Calculated properties

Q: What does r2SCAN meta-GGA give for CdBe3SeTe3 (#160) (pressurized to 2 GPa)?
A: The lowest optical-branch frequency at the BZ center (negative for an imaginary mode) is 37.10 cm^-1, the orientationally averaged electronic relative permittivity ε_r,∞ is 6.812, the long-wavelength index of refraction (isotropic average) is 2.610 and the optical anisotropy Δn (n_e − n_o) is 0.062.

Experiment gives unstrained V2O5 (Pmmn) an electronic permittivity of 4 and a refractive index of 2.42.
Task: estimate the r2SCAN meta-GGA result for B-V2O5 (+4.5% shear, axes [001] and [010]).
Answer: lowest optical-branch frequency at the BZ center (negative for an imaginary mode) 116.9 cm^-1, orientationally averaged electronic relative permittivity ε_r,∞ 7.830 and long-wavelength index of refraction (isotropic average) 2.798

Q: What does DFT (PBEsol) give for W2AlSb3 (#115)?
A: The lowest optical-branch frequency at the BZ center (negative for an imaginary mode) is 96.41 cm^-1.

Task: estimate the DFT (PBEsol) result for Li2O (#136).
Answer: lowest optical-branch frequency at the BZ center (negative for an imaginary mode) 148.8 cm^-1, average lattice thermal conductivity at 300 K 18.35 W/mK, lattice thermal conductivity κ_⊥ (normal to c) at 300 K 14.87 W/mK, κ_L,c(300 K) 25.30 W/mK and average κ_L at 300 K (isotopically pure) 18.90 W/mK

Q: What does r2SCAN meta-GGA give for Si2GeSn (#156)?
A: The lowest optical-branch frequency at the BZ center (negative for an imaginary mode) is 48.70 cm^-1.

Q: What does r2SCAN meta-GGA give for K2AuBr2Cl2 (#65)?
A: The lowest optical-branch frequency at the BZ center (negative for an imaginary mode) is 47.20 cm^-1.

Q: What does DFT (PBEsol) give for In2Al4P3Sb3 (#156) (-3% biaxial strain parallel to (11-20), zero out-of-plane strain)?
A: The lowest optical-branch frequency at the BZ center (negative for an imaginary mode) is 17.86 cm^-1.

Q: What does r2SCAN meta-GGA give for TiNi5 (#65) (uniaxially strained by -3% along [001], zero transverse strain)?
A: The lowest optical-branch frequency at the BZ center (negative for an imaginary mode) is 182.2 cm^-1.

Q: What does PET-MAD-S 1.6 (machine-learned potential) give for Y4AsS3 (#139)?
A: The lowest optical-branch frequency at the BZ center (negative for an imaginary mode) is 76.42 cm^-1.

Q: What does r2SCAN meta-GGA give for PbZn3O4 (#115)?
A: The lowest optical-branch frequency at the BZ center (negative for an imaginary mode) is 14.15 cm^-1.

Task: estimate the PET-MAD-S 1.6 (machine-learned potential) result for CdSiP2 (#33) (keeping the ZnSiP2 lattice).
Answer: lowest optical-branch frequency at the BZ center (negative for an imaginary mode) 43.86 cm^-1

Task: estimate the r2SCAN meta-GGA result for L12 VPd3.
Answer: lowest optical-branch frequency at the BZ center (negative for an imaginary mode) 136.7 cm^-1